With r²SCAN+rVV10, we obtain for Ra2H2Po (I4/mmm) an enthalpy of formation of -1.06 eV/atom.
Calculations on YScGaAl (F-43m) with r2SCAN yield an enthalpy of formation of -0.51 eV/atom.
With r²SCAN+rVV10, we obtain for BiCu3O2(SeO3)2I (Pmmn) an enthalpy of formation of -0.91 eV/atom.
Calculations on Y4ZnGa3 (P4/mmm) with r2SCAN yield an enthalpy of formation of -0.60 eV/atom.
Calculations on CsKGa2Cl8 (R-3) with r²SCAN+rVV10 yield an enthalpy of formation of -1.81 eV/atom.
Calculations on LuTiO3Br (C2/m) with r2SCAN yield an enthalpy of formation of -3.24 eV/atom.
With r2SCAN, we obtain for FeAl3 (Cmcm) an enthalpy of formation of -0.20 eV/atom. Measurements on FeAl3 (C2/m) find a formation enthalpy of -27 kcal/mol (298 K).
With r²SCAN+rVV10, we obtain for Rb2HgI2Cl2 (P21/m) an enthalpy of formation of -1.45 eV/atom.
Calculations on V4Mo3Al (P4/mmm) with r2SCAN yield an enthalpy of formation of -0.16 eV/atom.
With r2SCAN, we obtain for Hf3CuZn8 (R3m) an enthalpy of formation of -0.17 eV/atom.
With r2SCAN, we obtain for Hf3Sn (P6_3/mmc) an enthalpy of formation of -0.25 eV/atom.
With r2SCAN, we obtain for SrMgInGe2 (I-4m2) an enthalpy of formation of -0.44 eV/atom.
With r2SCAN, we obtain for NiFeTe3 (P-6c2) an enthalpy of formation of -0.07 eV/atom.
With r2SCAN, we obtain for CaLa2F8 (C2/m) an enthalpy of formation of -4.40 eV/atom.
With r2SCAN, we obtain for Li5US5 (C2/m) an enthalpy of formation of -1.54 eV/atom.
With r2SCAN, we obtain for V2RhIr (P4/mmm) an enthalpy of formation of -0.49 eV/atom.
With r²SCAN+rVV10, we obtain for LiSrAcS3 (P21/m) an enthalpy of formation of -2.19 eV/atom.
With r²SCAN+U, we obtain for Tl2FeF6 (P-1) an enthalpy of formation of -2.21 eV/atom.
Calculations on La2RhAuC (P4/mmm) with r2SCAN yield an enthalpy of formation of -0.64 eV/atom.
Calculations on BaMgZnGe2 (I-4m2) with r2SCAN yield an enthalpy of formation of -0.49 eV/atom.
Calculations on MgW2Rh9 (P4/mmm) with r2SCAN yield an enthalpy of formation of -0.28 eV/atom.
Calculations on SrYCuSe3 (P21/m) with r²SCAN+rVV10 yield an enthalpy of formation of -1.79 eV/atom.
With r²SCAN+rVV10, we obtain for Cs2Pt3Po4 (Fmmm) an enthalpy of formation of -0.52 eV/atom.
With r2SCAN, we obtain for Ba6RhPdAu (P-31c) an enthalpy of formation of -0.42 eV/atom.